When a surface Ir atom (bonded to 9 Ir, and to C of the adsorbate; 1.2 Å below the adsorbate-free surface's top heavy atom) beside reacted ZnMe2 (split into CH3Zn (on Ir) and CH3 (on Ir)) on (2×2) phase of fcc-site O on Ir(111) at 1/4 ML coverage (surface concentration Γ = 0.98 nm⁻²) is calculated with r²SCAN on r²SCAN+rVV10 geometries (remark: other products may be lower), the Ir Bader charge (ground state) is 0.08 e and the Bader charge on Ir in the core-hole state, including the charge of the hole is -0.10 e.